First-principles data

r2SCAN+rVV10 run on tetragonal (P42/nmc) HfO2 doped with V on 12.5% of the cation sites and charge-compensating vacancies on 3.12% of the cation sites, zero stress, one Hf27V4O64 special quasirandom structure (SQS) (remark: the tetragonal cell is distorted, and is tetragonal only on average) finished: average effective coordination number of V = 4.2, mean bond length around V = 1.762 Å, average effective coordination number of Hf = 6.4, mean bond length around Hf = 2.120 Å, average effective coordination number of O = 2.8, mean bond length around O = 2.037 Å
r2SCAN+rVV10 run on polar orthorhombic (Pca21) Hf0.5Zr0.5O2 with V on 12.5% of the cation sites and N on 6.25% of the anion sites, stress-free, one quasi-random Hf14Zr14V4O60N4 cell finished: average effective coordination number of V = 4.0, mean bond length around V = 1.812 Å, average effective coordination number of Hf = 6.4, mean bond length around Hf = 2.120 Å, average effective coordination number of Zr = 6.3, mean bond length around Zr = 2.128 Å
r2SCAN+rVV10 run on rutile-structured TiO2 with Ti-site co-substitution of 1 Al and 1 V per 8-f.u. supercell, most stable of the configurations tested, unstressed, P1 space group (remark: not checked against measurements) finished: effective CN of V atoms = 4.4, max. V displacement from ideal site = 0.27 Å, mean bond distance around Al = 1.913 Å, minimum bond length around Al = 1.876 Å, effective CN of Al atoms = 6, max. Al displacement from ideal site = 0.03 Å
r2SCAN+rVV10 run on vanadium- and nitrogen-doped tetragonal Hf0.5Zr0.5O2 (space group P42/nmc) with V on 6.25% of the cation sites and N on 3.12% of the anion sites, zero stress, one Hf15Zr15V2O62N2 special quasirandom structure (SQS) finished: average effective coordination number of V = 3.9, mean bond length around V = 1.782 Å, average effective coordination number of Hf = 6.3, mean bond length around Hf = 2.122 Å, average effective coordination number of Zr = 6.6, mean bond length around Zr = 2.146 Å
r2SCAN+rVV10 run on V-substituted orthorhombic Pca2_1 Hf0.5Zr0.5O2 (V on 12.5% of cation sites) compensated by vacancies on 3.12% of cation sites, zero stress, one Zr14Hf13V4O64 special quasirandom structure (SQS) finished: average effective coordination number of V = 4.2, mean bond length around V = 1.792 Å, average effective coordination number of Hf = 6.3, mean bond length around Hf = 2.112 Å, average effective coordination number of Zr = 6.2, mean bond length around Zr = 2.118 Å